DFT results

BaLa2Nb2O9 [I4/mmm] by r2SCAN+D3(BJ) (remark: doubtful) => hole mass (harmonic mean over directions) 2.271 m_e